compound  space group  method  calculated largest energy gap near the Fermi level [eV]  calculated highest occupied to lowest unoccupied eigenvalue gap [eV]
Ga5AlSb6  Pm  HSE06  0.894  0.894
ZnInAlTe4  I-4  CAM-B3LYP  4.545  4.545